First-principles data

Calculations on P substituting for Se (site 1 of 2) in YCu2BiO2Se2 [P4mm] (1 in 8) with DFT-LDA yield a calculated HOMO-LUMO energy gap ΔEHL of 0.000 eV.
With HSE06 hybrid DFT, we obtain for the Bi_S defect in Cu₂HgS₂SiTe₂ [C2] (1 out of 8) a calculated HOMO-LUMO energy gap ΔEHL of 0.000 eV.